At the r²SCAN level, ZnO:Mo (P63mc, [Mo] = 2.6×10²¹ cm⁻³, 6.25% of Zn sites) (periodic array of neutral dopants, at the undoped r2SCAN lattice, site symmetry m, no spin-orbit coupling) (remark: not checked against measurements; another form is close in energy, and other methods may prefer it) shows a shift ΔE of the lowest CBM-derived majority-spin level upon doping of -0.187 eV, a spectral weight carried by the lowest component of the split majority-spin conduction band edge of 76 %, a doping-induced shift of the second-lowest sublevel of the split conduction band edge (majority spin) of 0.039 eV and a majority-spin spectral weight of the second-lowest split conduction-band-edge level of 15 %. According to TASK on r2SCAN+rVV10 geometries, 2H-MoTe2 (P63/mmc) with a substitutional F_Te density of 5.4×10²⁰ cm⁻³ (2.08% of the Te sublattice) (bulk layered crystal, periodic array of neutral dopants, at the undoped r2SCAN+rVV10 lattice, site symmetry m, no spin-orbit coupling) (remark: not checked against measurements; another form is close in energy, and other methods may prefer it; the conduction band edge is ill-defined) has a shift ΔE of the lowest CBM-derived majority-spin level upon doping of -0.039 eV, a spectral weight carried by the lowest component of the split majority-spin conduction band edge of 17 %, a doping-induced shift of the second-lowest sublevel of the split conduction band edge (majority spin) of 0.024 eV and a majority-spin spectral weight of the second-lowest split conduction-band-edge level of 71 %. According to r²SCAN, cubic BN (F-43m) with Ge on 6.25% of the N sites (5.3×10²¹ cm⁻³) (periodic array of neutral dopants, at the undoped r2SCAN lattice, site symmetry -43m, no spin-orbit coupling) (remark: not checked against measurements; another form is close in energy, and other methods may prefer it; its carriers are neither clearly free nor bound) has a doping-induced shift of the lowest level of the split conduction band edge (minority spin) of -0.080 eV, a minority-spin spectral weight of the lowest CBM sublevel of 29 %, a doping-induced shift of the second-lowest level of the split conduction band edge (minority spin) of 0.222 eV and a spectral weight of the next-to-lowest minority-spin level formed by the splitting of the bottom of the conduction band of 64 %. At the r²SCAN level, O-substituted BAs (F-43m, As-site dopant fraction 3.12%, dopant concentration 1.1×10²¹ cm⁻³) (periodic array of neutral dopants, at the undoped r2SCAN lattice, site symmetry mm2, no spin-orbit coupling) (remark: not checked against measurements; another form is close in energy, and other methods may prefer it; the conduction band edge is ill-defined) shows a doping-induced shift of the lowest level of the split conduction band edge (minority spin) of -0.292 eV, a minority-spin spectral weight of the lowest CBM sublevel of 31 %, a doping-induced shift of the second-lowest level of the split conduction band edge (minority spin) of 0.068 eV, a spectral weight of the next-to-lowest minority-spin level formed by the splitting of the bottom of the conduction band of 21 %, a doping shift of the third-lowest level of the split conduction-band edge in the minority-spin channel of 0.364 eV and a third-lowest split CB-edge level spectral weight, minority spin of 43 %. According to LAK on r2SCAN geometries, AlP (F-43m) with Te replacing 3.12% of the P atoms (7.6×10²⁰ cm⁻³) (periodic array of neutral dopants, at the undoped r2SCAN lattice, no spin-orbit coupling) (remark: not checked against measurements) has a dopant-induced shift of the lowest CBM sublevel of -0.199 eV, a spectral weight carried by the lowest level arising from the conduction-band-edge splitting of 33 %, a conduction band edge shift ΔEc on doping (second-lowest split level) of 0.010 eV and a spectral weight of the second-lowest level of the split conduction band edge of 66 %. At the LAK on r2SCAN geometries level, SiGe (F-43m) with V replacing 3.12% of the Ge atoms (7.3×10²⁰ cm⁻³) (ordered alloy, periodic array of neutral dopants, at the undoped r2SCAN lattice, no spin-orbit coupling) (remark: not checked against measurements) shows a shift ΔE of the lowest CBM-derived majority-spin level upon doping of 0.018 eV, a spectral weight carried by the lowest component of the split majority-spin conduction band edge of 52 %, a doping-induced shift of the second-lowest sublevel of the split conduction band edge (majority spin) of 0.232 eV, a majority-spin spectral weight of the second-lowest split conduction-band-edge level of 27 %, a ΔE on doping of the third-lowest level into which the CB edge splits, majority spin of 0.364 eV and a spectral weight of the third-lowest CBM-derived level (majority spin) of 11 %. At the TASK on r2SCAN+rVV10 geometries level, the 2H polytype of MoSe2 (P63/mmc) with tellurium replacing 6.25% of the selenium (2.0×10²¹ dopant atoms per cm³) (bulk layered crystal, periodic array of neutral dopants, at the undoped r2SCAN+rVV10 lattice, no spin-orbit coupling) (remark: not checked against measurements) shows a dopant-induced shift of the lowest CBM sublevel of -0.043 eV, a spectral weight carried by the lowest level arising from the conduction-band-edge splitting of 85 %, a conduction band edge shift ΔEc on doping (second-lowest split level) of 0.036 eV and a spectral weight of the second-lowest level of the split conduction band edge of 12 %. According to LAK on r2SCAN geometries, 1.3×10²¹ cm⁻³ S-doped SiC (polytype 4H, P63mc, C-site dopant fraction 2.78%) (periodic array of neutral dopants, site beside 4 Si (hexagonal), at the undoped r2SCAN lattice, site symmetry m, no spin-orbit coupling) (remark: not checked against measurements; another form is close in energy, and other methods may prefer it; the conduction band edge is ill-defined) has a dopant-induced shift of the lowest CBM sublevel of -0.883 eV, a spectral weight carried by the lowest level arising from the conduction-band-edge splitting of 29 %, a conduction band edge shift ΔEc on doping (second-lowest split level) of -0.082 eV, a spectral weight of the second-lowest level of the split conduction band edge of 47 %, a 3rd-lowest CBM sublevel shift (doped minus undoped) of 0.373 eV and a spectral weight of the third-lowest level of the split bottom of the conduction band of 18 %.